Q: What does rev-vdW-DF2 give for Rh(MeCp) adsorbed on Rh(211) precovered with 5.6 O per nm² (1.07 nm² cell) (remark: the search may have missed a lower arrangement of the layer)?
A: The shortest rhodium-rhodium bond from adsorbate to surface is 2.60 angstrom, the d_max(Rh-C) within the adsorbate is 2.24 angstrom and the d_max(C-C) within the adsorbate is 1.49 angstrom.